crystal, system, functional, remark, result
pristine tungsten (100) surface, "one impact of a neutral 25 eV He atom, 0° off-normal, 0 K slab, initial line of flight 1.18 Å from W in the top layer and 1.37 Å from W at z = 1.5 Å, depth z positive into the slab from the outermost host atom", r2SCAN molecular dynamics, "one trajectory, not a mean", projectile kinetic energy at 0.4 fs 24.97 eV; projectile kinetic energy at 2.2 fs 24.88 eV; projectile kinetic energy at 4.1 fs 24.67 eV; projectile kinetic energy at 6 fs 23.99 eV; projectile kinetic energy at 8 fs 20.53 eV; projectile kinetic energy at 10.1 fs 18.68 eV
Br-terminated Si(100)-(2×1) (one Br per dimer atom), "one impact of a neutral 25 eV Ar atom, incident along the normal, aimed at a point 0.1 Å from the highest Si atom, on a line that passes 0.77 Å from Br 2.1 Å above the top and 0.10 Å from Si at the top, slab at 0 K, depths below the host's highest atom, negative above it", r2SCAN molecular dynamics, "one trajectory, not a mean", projectile kinetic energy at 39.3 fs 8.07 eV; projectile kinetic energy at 50.3 fs 4.91 eV; projectile kinetic energy at 67 fs 4.07 eV; projectile kinetic energy at 81.9 fs 4.69 eV; projectile kinetic energy at 95.2 fs 4.72 eV; projectile kinetic energy at 108.8 fs 4.71 eV
pristine platinum (111) surface, "one impact of a neutral 4 eV Xe atom, polar angle of incidence 45°, impact parameters of 0.97 Å and 1.34 Å with respect to two first-layer Pt atoms, surface temperature 0 K, depth counted downward from the top host atom", r2SCAN molecular dynamics, "one trajectory, not a mean", projectile kinetic energy at 166.8 fs 1.92 eV; projectile kinetic energy at 172.8 fs 1.89 eV; projectile kinetic energy at 244.8 fs 2.59 eV; projectile kinetic energy at 280.8 fs 2.65 eV; projectile kinetic energy at 316.8 fs 2.63 eV; projectile kinetic energy at 388.8 fs 2.56 eV